tetragonal CdTiO<sub>2</sub>Te [P4/mmm, #123]; DFT (PBEsol); mass per unit volume 6.159 g/cm³; nearest-neighbor distance averaged over all atoms 2.262 angstrom; cell length a 3.881 angstrom; c lattice constant 5.725 angstrom; average of the 6 shortest interatomic distances from the Te site 2.784 angstrom